Calculated properties

[PBEsol + Boltzmann transport with a constant mean free path] B2 TlY, r2SCAN-relaxed structure (remark: the same calculation in r2SCAN missed its lab check): normal Hall coefficient at 295 K (low field, negative for n-type conduction) = -2.92 ×10⁻¹⁰ m³/C